Simulation summary

r2SCAN on r2SCAN+rVV10 geometries run on hydroxylated (0001) surface of wurtzite ZnO with 5.6 bridging OH groups per nm², Ga atom (in C4H10Ga; bonded to 2 C, and to 2 O of the surface) of reacted GaEt3 (split into C4H10Ga (on O) and C2H5 (on Zn)), coverage 0.92 per nm² (remark: the slab has an unscreened polarization field; other products may be lower) finished: net Bader charge of the gallium atom in the ground state = 1.51 e, final-state partial charge on Ga from Bader analysis, including the charge of the core hole = 1.82 e, adsorbate Bader electron gain in the core-hole state (overstates charge transfer) = 0.27